Calculations on the reaction Ru(EtCp)2* → Ru(cyclo[C(CHCH3)CHCHCHCH])(EtCp)* + H* on Al-terminated RuAl(100) precovered with 6.2 CH3 per nm² (supercell area of 1.61 nm²) with rev-vdW-DF2 yield a TS C···H distance (bond cleavage) of 2.48 Å, an imaginary frequency of the transition state (magnitude, rigid slab) of 38 1/cm, a Q_ads^TS (Bader, net) of -0.34 e and a ZPE(TS) − ZPE(reactant state) of -0.17 eV.